Simulation summary

## Kr–Rb pair (neutral atoms, isolated), lowest unrestricted SCF solution located
scalar-relativistic r2SCAN results
expectation value of S² (0.3 Å apart): 0.76
expectation value of S² (0.35 Å apart): 0.78
expectation value of S² (0.4 Å apart): 0.75
expectation value of S² (0.45 Å apart): 0.75
expectation value of S² (0.5 Å apart): 0.75
expectation value of S² (0.6 Å apart): 0.75

## Cl–Bi pair (neutral atoms, isolated), lowest unrestricted SCF solution located
scalar-relativistic r2SCAN results
expectation value of S² (0.3 Å apart): 0.00
expectation value of S² (0.35 Å apart): 0.00
expectation value of S² (0.4 Å apart): 0.00
expectation value of S² (0.45 Å apart): 0.00
expectation value of S² (0.5 Å apart): 6.01
expectation value of S² (0.6 Å apart): 2.42